Calculated properties

Compound, Space group, System, Functional, Remark, Result, measured
ordered Sn0.5Si0.5O2, P2, -, PBEsol, -, average volume per atom 17.4 Å³ per atom, -
Mo6Cu7, R-3m, "(0001) plane strained biaxially by +3%, remaining dimensions unchanged", MACE-MPA-0 (machine-learned potential), -, E(ε) − E(0) 37.03 meV atom⁻¹; mean in-plane stress σ_∥ (positive = tensile) 13.06 GPa, -
HfVCrN3, P3m1, at 4.5 GPa, PBE, doubtful: the cell's symmetry or starting geometry may have kept it from a lower structure, average volume per atom 9.6 Å³ per atom, -
ordered Si0.5Ge0.5, Pmna, "(001) plane strained biaxially by -3%, remaining dimensions unchanged", GFN1-xTB (tight binding), doubtful: the gap is so narrow that the bands may be crossed or inverted, computed electronic band gap 0.06 eV, "Si0.5Ge0.5 (alloy, amorphous): optical gap 1.45 eV (film, hydrogenated a-Si,Ge:H, about 50 at.% Ge, glow discharge, Tauc plot)"
Pt5NiGe2Si2, Cm, under biaxial strain of -3% in the (001) plane, LDA, -, a 11.57 Å; unit-cell edge length b 3.228 Å; cell length c 7.585 Å; D_calc 14.49 g/cc; mean nearest-neighbour distance 2.407 Å; shortest Ni nearest-neighbour distance 2.325 Å, -
ordered In0.5Al0.5Sb, I-42d, "(001) plane strained biaxially by +3%, remaining dimensions unchanged", PBEsol, -, E(ε) − E(0) 17.81 meV atom⁻¹; mean in-plane stress σ_∥ (positive = tensile) 2.805 GPa, -
InAgTe2, P-421m, in the unit cell of YAgTe2, PBE, -, computed electronic band gap 0.00 eV, "unstrained InAgTe2 (chalcopyrite, I-42d): band gap 0.97 eV (300 K)"
ZrSi5Ge6, Cm, -, SevenNet-l3i5 (machine-learned potential), -, ΔE_f 0.08 eV/atom, -